Simulation summary

Zr2FeSi2 (P4/mbm); optB88-vdW; calculated energy gap 0.0 eV
cadmium oxide (Pm-3n, cubic); hybrid DFT (HSE06); calculated energy gap 1.6 eV [experiment: CdO (phase not stated): band gap 0.84 eV (100 K, indirect, thermoreflectance)]
Cd<sub>4</sub>Hg<sub>2</sub>S<sub>5</sub>Te (C222, orthorhombic), neutral Te<sub>S</sub> center (site 1 of 3), pure-element reservoirs, 24-atom supercell; optB88-vdW (remark: doubtful: it includes the strain energy of another functional's geometry); ΔE<sub>f</sub> 1.1 eV
SnGe3 (I-42d), neutral H interstitial, 32-atom cell; DFT (PBEsol); DOS within ~0.4 eV of E<sub>F</sub> 0.147 states/eV per atom
niobium diarsenide (C2/m, monoclinic), Fe<sub>As</sub> center (8-fold site), 1 of 24 replaced; r²SCAN+rVV10; net spin magnetic moment per cell 1 μB; largest atomic spin magnetic moment 2.832 μB
RuIr<sub>3</sub>Co<sub>3</sub> (P6<sub>3</sub>/m, hexagonal); PBEsol+DMFT; largest local d moment surviving at long times in the paramagnet 0.458 μB; largest instantaneous d-shell magnetic moment 1.569 μB
KLiTa<sub>2</sub>O<sub>6</sub> (R3, rhombohedral); r²SCAN50; average volume per atom 12 Å3/atom
Sr<sub>2</sub>CuGe<sub>2</sub>O<sub>7</sub>(1 0 0) surface (P-42<sub>1</sub>m, tetragonal), film thickness 12.4 Å; DFT (PBEsol); net magnetization 0.1 μB/atom
NbIr<sub>3</sub> (Pm-3m, cubic), Fe<sub>Nb</sub> center, 1 of 8 replaced; DFT (PBEsol); energy of substitution 2.5 eV
Al2B3P4As (R3m), (11-20) surface, 3.5 Å film; DFT (LDA); VBM depth below vacuum 5.5 eV
Cu<sub>7</sub>GaAl<sub>4</sub> (P-1, triclinic), neutral Ga<sub>Al</sub> center (next to 4 Al and 8 Cu), pure-element reservoirs, 24-atom supercell; DFT (r2SCAN); ΔE<sub>f</sub> 0.3 eV
Rh<sub>8</sub>Ni(1 1 0) surface (I4/mmm, tetragonal), film thickness 22.5 Å; DFT (PBEsol); surface energy σ 2.8 J m⁻²
Pd<sub>2</sub>Au<sub>5</sub>Ag<sub>2</sub> (C2/m, monoclinic); DFT (r2SCAN); average volume per atom 17 Å3/atom
ditantalum silicide (Pnma, orthorhombic), neutral V<sub>Ta</sub> center (9-fold site), silicon-rich, 24 atoms/cell; PET-MAD-S 1.6 (machine-learned potential); ΔE<sub>f</sub> 2.8 eV
Ca<sub>3</sub>Ni<sub>7</sub>Si<sub>2</sub> (R-3m, rhombohedral); MACE-MPA-0 (machine-learned potential); Hill shear modulus 42.26 GPa; Young's modulus (Voigt–Reuss–Hill average) 109.3 GPa; C<sub>11</sub> 139.1 GPa; C<sub>12</sub> 54.40 GPa; C<sub>13</sub> 60.39 GPa; C<sub>33</sub> 170.2 GPa
FeNi<sub>5</sub>Pt<sub>8</sub>In<sub>2</sub> (Fmmm, orthorhombic); DFT (r2SCAN); average distance d<sub>avg</sub> from Ni to the 12 nearest atoms 2.715 Å
SrTiIr(1 0 0) surface (P4/nmm, tetragonal), film thickness 10.7 Å; DFT (PBEsol); WF 3.2 eV
TaSn(0 0 1) surface (P2<sub>1</sub>3, cubic), film thickness 5.4 Å; optB88-vdW; DOS within ~0.2 eV of E<sub>F</sub> 0.759 states/eV per atom
CdZnSSe(1 0 0) surface (Pmn2<sub>1</sub>, orthorhombic), film thickness 4.0 Å; PBEsol+D3(BJ); VBM depth below vacuum 6.2 eV
scheelite-type yttrium orthovanadate (I4<sub>1</sub>/a, tetragonal), Au<sub>V</sub> center, 1 of 4 replaced; DFT (r2SCAN); calculated largest E<sub>g</sub> near the Fermi energy 0.916 eV; calculated energy gap between occupied and unoccupied states 0.274 eV [experiment: undoped YVO4 (I41/amd): optical gap 4.0 eV (approximate absorption edge)]
MgCu2SiSe4 (Pmn21); HISS; calculated largest E<sub>g</sub> near the Fermi energy 2.714 eV; calculated energy gap between occupied and unoccupied states 2.714 eV
HfZrAsP (P6<sub>3</sub>mc, hexagonal), Nb<sub>Zr</sub> center, 1 of 8 replaced; OFR2 (remark: doubtful: it includes the strain energy of another functional's geometry); energy of substitution 1.4 eV
La2Hf2O5Se2 (I4/mmm), (101) surface, 12.0 Å film; DFT (r2SCAN); surface energy σ 1.0 J m⁻²
CsCuS(1 0 0) surface (Cmcm, orthorhombic), film thickness 7.9 Å; DFT (r2SCAN); conduction band minimum below the vacuum level 2.0 eV
La4SnSe3 (I4/mmm), In substituting for Sn, 1 in 4; DFT (r2SCAN); DOS within ~0.4 eV of E<sub>F</sub> 0.456 states/eV per atom
Mg<sub>2</sub>NiPdO<sub>6</sub> (R3, rhombohedral); MACE-MPA-0 (machine-learned potential); average volume per atom 10 Å3/atom
beta-magnesium molybdate, Mn<sub>Mg</sub> center (site 2 of 2), 1 of 8 replaced; hybrid DFT (HSE06); lattice parameter a 10.35 Å; lattice constant b 9.318 Å; unit-cell edge length c 7.044 Å; mean distance between the dopant and its 6 nearest neighbours 2.157 Å; relative change in volume per atom 0.874 %
brownmillerite-type Sr<sub>2</sub>MnGaO<sub>5</sub>, neutral Cu<sub>i</sub> center, simulation box of 36 atoms; optPBE-vdW; DOS within ~0.4 eV of E<sub>F</sub> 0.067 states/eV per atom; spin polarisation of the electronic states near the Fermi level 31.73 %; net spin magnetic moment per cell 17 μB; largest atomic spin magnetic moment 3.772 μB
SrLa<sub>2</sub>ZrO<sub>6</sub> (R3, rhombohedral); DFT (LDA) (remark: doubtful: it includes the strain energy of another functional's geometry); ΔH<sub>f</sub> -3.6 eV atom⁻¹
Cd7Se6Te (R3m); TASK; calculated largest E<sub>g</sub> near the Fermi energy 1.245 eV; calculated energy gap between occupied and unoccupied states 1.245 eV
cesium tetrafluoroarsenate(III) (C2, monoclinic); DFT (PBEsol) (remark: doubtful); harmonic average of the effective mass of holes over crystal directions 5.737 m0
UAg<sub>2</sub>Tl<sub>2</sub>Se<sub>4</sub> (C2/m, monoclinic); DFT (LDA); DOS within ~0.2 eV of E<sub>F</sub> 1.111 states/eV per atom; spin polarisation of the electronic states near the Fermi level 99.10 %; largest atomic spin magnetic moment 1.875 μB